Calculated properties

Calculations on Ag₆TeO₆ in R3̄ with r²SCAN yield a bulk modulus divided by modulus of rigidity of 4.25, a longitudinal elastic wave velocity (vl) of 3.42 km s⁻¹, a transverse wave speed cT of 1.45 km s⁻¹, an average speed of sound of 1.64 km s⁻¹, a Debye characteristic temperature of 201 K and a minimum phonon thermal conductivity of 0.60 W m⁻¹ K⁻¹. Calculations on Sc5PtZn4 in P4/mmm with r²SCAN (remark: metallic, and in good metals electrons carry most of the heat) yield a bulk modulus divided by modulus of rigidity of 1.81, a longitudinal elastic wave velocity (vl) of 5.07 km s⁻¹, a transverse wave speed cT of 2.86 km s⁻¹, an average speed of sound of 3.18 km s⁻¹, a Debye characteristic temperature of 359 K and a minimum phonon thermal conductivity of 0.86 W m⁻¹ K⁻¹. With r²SCAN, we obtain for BaPt2In5 in Immm (remark: metallic, and in good metals electrons carry most of the heat) a bulk modulus divided by modulus of rigidity of 2.00, a longitudinal elastic wave velocity (vl) of 3.48 km s⁻¹, a transverse wave speed cT of 1.91 km s⁻¹, an average speed of sound of 2.12 km s⁻¹, a Debye characteristic temperature of 218 K and a minimum phonon thermal conductivity of 0.48 W m⁻¹ K⁻¹. With r²SCAN, we obtain for Cu₂CrSiS₄ in I4̄2m a bulk modulus divided by modulus of rigidity of 2.66, a longitudinal elastic wave velocity (vl) of 5.71 km s⁻¹, a transverse wave speed cT of 2.86 km s⁻¹, an average speed of sound of 3.21 km s⁻¹, a Debye characteristic temperature of 363 K and a minimum phonon thermal conductivity of 0.92 W m⁻¹ K⁻¹. Calculations on Ba2Pd6GeAs in R-3m with r²SCAN (remark: metallic, and in good metals electrons carry most of the heat) yield a bulk modulus divided by modulus of rigidity of 3.80, a longitudinal elastic wave velocity (vl) of 3.91 km s⁻¹, a transverse wave speed cT of 1.73 km s⁻¹, an average speed of sound of 1.95 km s⁻¹, a Debye characteristic temperature of 208 K and a minimum phonon thermal conductivity of 0.53 W m⁻¹ K⁻¹. Calculations on Mg14MnFeO16 in Pmmm with r²SCAN+U yield a bulk modulus divided by modulus of rigidity of 1.36, a longitudinal elastic wave velocity (vl) of 9.22 km s⁻¹, a transverse wave speed cT of 5.61 km s⁻¹, an average speed of sound of 6.20 km s⁻¹, a Debye characteristic temperature of 872 K and a minimum phonon thermal conductivity of 2.5 W m⁻¹ K⁻¹. Calculations on AgC₁₂N₂H₈Cl in C2 with r²SCAN+rVV10 yield a bulk modulus divided by modulus of rigidity of 2.78, a longitudinal elastic wave velocity (vl) of 3.49 km s⁻¹, a transverse wave speed cT of 1.72 km s⁻¹, an average speed of sound of 1.93 km s⁻¹, a Debye characteristic temperature of 264 K and a minimum phonon thermal conductivity of 0.81 W m⁻¹ K⁻¹. Calculations on YSc₂MgZn₄ in R3̄m with r²SCAN (remark: metallic, and in good metals electrons carry most of the heat) yield a bulk modulus divided by modulus of rigidity of 2.07, a longitudinal elastic wave velocity (vl) of 4.81 km s⁻¹, a transverse wave speed cT of 2.61 km s⁻¹, an average speed of sound of 2.91 km s⁻¹, a Debye characteristic temperature of 323 K and a minimum phonon thermal conductivity of 0.78 W m⁻¹ K⁻¹. Calculations on Zr₅Sn₄ in P6₃/mcm with r²SCAN (remark: metallic, and in good metals electrons carry most of the heat) yield a bulk modulus divided by modulus of rigidity of 1.62, a longitudinal elastic wave velocity (vl) of 5.12 km s⁻¹, a transverse wave speed cT of 2.98 km s⁻¹, an average speed of sound of 3.31 km s⁻¹, a Debye characteristic temperature of 350 K and a minimum phonon thermal conductivity of 0.78 W m⁻¹ K⁻¹. Calculations on Sc₂MnGaC in P4/mmm with r²SCAN (remark: metallic, and in good metals electrons carry most of the heat) yield a bulk modulus divided by modulus of rigidity of 1.27, a longitudinal elastic wave velocity (vl) of 6.88 km s⁻¹, a transverse wave speed cT of 4.26 km s⁻¹, an average speed of sound of 4.70 km s⁻¹, a Debye characteristic temperature of 557 K and a minimum phonon thermal conductivity of 1.4 W m⁻¹ K⁻¹. With r²SCAN, we obtain for Y₅AgSi₂ in I4/mcm (remark: metallic, and in good metals electrons carry most of the heat) a bulk modulus divided by modulus of rigidity of 2.08, a longitudinal elastic wave velocity (vl) of 4.66 km s⁻¹, a transverse wave speed cT of 2.52 km s⁻¹, an average speed of sound of 2.81 km s⁻¹, a Debye characteristic temperature of 285 K and a minimum phonon thermal conductivity of 0.63 W m⁻¹ K⁻¹. With r²SCAN+rVV10, we obtain for LaGeBi in Cmcm (remark: metallic, and in good metals electrons carry most of the heat) a bulk modulus divided by modulus of rigidity of 1.57, a longitudinal elastic wave velocity (vl) of 3.80 km s⁻¹, a transverse wave speed cT of 2.23 km s⁻¹, an average speed of sound of 2.47 km s⁻¹, a Debye characteristic temperature of 241 K and a minimum phonon thermal conductivity of 0.49 W m⁻¹ K⁻¹. Calculations on Ba₃Rh₂Sn₄ in C2/m with r²SCAN (remark: metallic, and in good metals electrons carry most of the heat) yield a bulk modulus divided by modulus of rigidity of 2.20, a longitudinal elastic wave velocity (vl) of 3.25 km s⁻¹, a transverse wave speed cT of 1.73 km s⁻¹, an average speed of sound of 1.93 km s⁻¹, a Debye characteristic temperature of 185 K and a minimum phonon thermal conductivity of 0.39 W m⁻¹ K⁻¹. With r²SCAN, we obtain for CaTi₄Rh₅ in P4/mmm (remark: metallic, and in good metals electrons carry most of the heat) a bulk modulus divided by modulus of rigidity of 3.08, a longitudinal elastic wave velocity (vl) of 5.17 km s⁻¹, a transverse wave speed cT of 2.46 km s⁻¹, an average speed of sound of 2.77 km s⁻¹, a Debye characteristic temperature of 328 K and a minimum phonon thermal conductivity of 0.89 W m⁻¹ K⁻¹. Calculations on Au₂Sb in C2/m with r²SCAN (remark: metallic, and in good metals electrons carry most of the heat) yield a bulk modulus divided by modulus of rigidity of 5.12, a longitudinal elastic wave velocity (vl) of 3.03 km s⁻¹, a transverse wave speed cT of 1.19 km s⁻¹, an average speed of sound of 1.35 km s⁻¹, a Debye characteristic temperature of 144 K and a minimum phonon thermal conductivity of 0.38 W m⁻¹ K⁻¹. With r²SCAN, we obtain for Sc₂ZrRh₃Si₃ in Amm2 (remark: metallic, and in good metals electrons carry most of the heat) a bulk modulus divided by modulus of rigidity of 1.94, a longitudinal elastic wave velocity (vl) of 6.61 km s⁻¹, a transverse wave speed cT of 3.65 km s⁻¹, an average speed of sound of 4.07 km s⁻¹, a Debye characteristic temperature of 483 K and a minimum phonon thermal conductivity of 1.2 W m⁻¹ K⁻¹. With r²SCAN, we obtain for La₂Au₆Ga in P3̄m1 (remark: metallic, and in good metals electrons carry most of the heat) a bulk modulus divided by modulus of rigidity of 4.62, a longitudinal elastic wave velocity (vl) of 3.11 km s⁻¹, a transverse wave speed cT of 1.27 km s⁻¹, an average speed of sound of 1.44 km s⁻¹, a Debye characteristic temperature of 154 K and a minimum phonon thermal conductivity of 0.40 W m⁻¹ K⁻¹. Calculations on BaOs₂P₂ in I4/mmm with r²SCAN (remark: metallic, and in good metals electrons carry most of the heat) yield a bulk modulus divided by modulus of rigidity of 2.00, a longitudinal elastic wave velocity (vl) of 4.28 km s⁻¹, a transverse wave speed cT of 2.34 km s⁻¹, an average speed of sound of 2.61 km s⁻¹, a Debye characteristic temperature of 286 K and a minimum phonon thermal conductivity of 0.67 W m⁻¹ K⁻¹. With r²SCAN, we obtain for Cu₂PtAl in I4̄m2 (remark: metallic, and in good metals electrons carry most of the heat) a bulk modulus divided by modulus of rigidity of 3.37, a longitudinal elastic wave velocity (vl) of 4.79 km s⁻¹, a transverse wave speed cT of 2.21 km s⁻¹, an average speed of sound of 2.49 km s⁻¹, a Debye characteristic temperature of 315 K and a minimum phonon thermal conductivity of 0.93 W m⁻¹ K⁻¹. With r²SCAN, we obtain for Ba4Sr3Ca4 in C2/m (remark: metallic, and in good metals electrons carry most of the heat) a bulk modulus divided by modulus of rigidity of 1.56, a longitudinal elastic wave velocity (vl) of 2.77 km s⁻¹, a transverse wave speed cT of 1.63 km s⁻¹, an average speed of sound of 1.81 km s⁻¹, a Debye characteristic temperature of 143 K and a minimum phonon thermal conductivity of 0.24 W m⁻¹ K⁻¹. With r²SCAN, we obtain for Nb₂O₅ in P2₁2₁2₁ a bulk modulus divided by modulus of rigidity of 1.39, a longitudinal elastic wave velocity (vl) of 5.06 km s⁻¹, a transverse wave speed cT of 3.06 km s⁻¹, an average speed of sound of 3.39 km s⁻¹, a Debye characteristic temperature of 412 K and a minimum phonon thermal conductivity of 1.0 W m⁻¹ K⁻¹. With r²SCAN, we obtain for La₈AgAu₂ in C2/m (remark: metallic, and in good metals electrons carry most of the heat) a bulk modulus divided by modulus of rigidity of 2.31, a longitudinal elastic wave velocity (vl) of 2.72 km s⁻¹, a transverse wave speed cT of 1.42 km s⁻¹, an average speed of sound of 1.59 km s⁻¹, a Debye characteristic temperature of 150 K and a minimum phonon thermal conductivity of 0.31 W m⁻¹ K⁻¹. With r²SCAN, we obtain for MnFe₆Ga₆ in Immm (remark: metallic, and in good metals electrons carry most of the heat) a bulk modulus divided by modulus of rigidity of 1.91, a longitudinal elastic wave velocity (vl) of 5.46 km s⁻¹, a transverse wave speed cT of 3.04 km s⁻¹, an average speed of sound of 3.38 km s⁻¹, a Debye characteristic temperature of 421 K and a minimum phonon thermal conductivity of 1.1 W m⁻¹ K⁻¹. Calculations on LaRh3C in Pm-3m with r²SCAN (remark: metallic, and in good metals electrons carry most of the heat) yield a bulk modulus divided by modulus of rigidity of 3.49, a longitudinal elastic wave velocity (vl) of 5.14 km s⁻¹, a transverse wave speed cT of 2.34 km s⁻¹, an average speed of sound of 2.64 km s⁻¹, a Debye characteristic temperature of 317 K and a minimum phonon thermal conductivity of 0.89 W m⁻¹ K⁻¹.